DFT results

- AsNbOs (F-43m, #216): mTASK hole mass (harmonic mean over directions) 0.466 m_e
- MgZrF6 (C2/m): r2SCAN formation energy -3.97 eV/atom